DFT results

gas-phase ligand exchange between VCl4 and SiH2I2 to form VCl3I and SiH2ClI; transition-state theory with Eckart tunneling on PBE0-D3(BJ)//ωB97X-D3(BJ) (remark: not checked against measurements); log10 of the rate constant in cm³ molecule⁻¹ s⁻¹ (100 °C, high-pressure limit): -26.7; log10 of the rate constant in cm³ molecule⁻¹ s⁻¹ (200 °C, high-pressure limit): -24.2; log10 of the rate constant in cm³ molecule⁻¹ s⁻¹ (300 °C, high-pressure limit): -22.5; log10 of the rate constant in cm³ molecule⁻¹ s⁻¹ (400 °C, high-pressure limit): -21.3
gas-phase ligand exchange between NbBr5 and BCl3 to form NbBr4Cl and BBrCl2; transition-state theory with Eckart tunneling on PBE0-D3(BJ)//ωB97X-D3(BJ) (remark: not checked against measurements); log10 of the rate constant in cm³ molecule⁻¹ s⁻¹ (100 °C, high-pressure limit): -17.0; log10 of the rate constant in cm³ molecule⁻¹ s⁻¹ (200 °C, high-pressure limit): -16.6; log10 of the rate constant in cm³ molecule⁻¹ s⁻¹ (300 °C, high-pressure limit): -16.3; log10 of the rate constant in cm³ molecule⁻¹ s⁻¹ (400 °C, high-pressure limit): -16.1
Ru(cymene)(tmm) + CH3 → Ru(cyclo[C(CH(CH3)2)CHCHC(CH2)CHCH])(tmm) + CH4 (gas-phase abstraction), cymene: p-cymene, tmm: trimethylenemethane; transition-state theory with Eckart tunneling on PBE0-D3(BJ)//ωB97X-D3(BJ) (remark: not checked against measurements); log10 of the rate constant in cm³ molecule⁻¹ s⁻¹ (100 °C, high-pressure limit): -17.6; log10 of the rate constant in cm³ molecule⁻¹ s⁻¹ (200 °C, high-pressure limit): -16.9; log10 of the rate constant in cm³ molecule⁻¹ s⁻¹ (300 °C, high-pressure limit): -16.4; log10 of the rate constant in cm³ molecule⁻¹ s⁻¹ (400 °C, high-pressure limit): -16.0
gas-phase reaction Hf(OH)3F + H2O → Hf(OH)4 + HF; transition-state theory with Eckart tunneling on PW6B95-D3(BJ)//ωB97X-D3(BJ) (remark: the same calculation in ωB97M-V missed its lab check on rates); log10 of the rate constant in cm³ molecule⁻¹ s⁻¹ (100 °C, high-pressure limit): -16.8; log10 of the rate constant in cm³ molecule⁻¹ s⁻¹ (200 °C, high-pressure limit): -15.5; log10 of the rate constant in cm³ molecule⁻¹ s⁻¹ (300 °C, high-pressure limit): -15.0; log10 of the rate constant in cm³ molecule⁻¹ s⁻¹ (400 °C, high-pressure limit): -14.6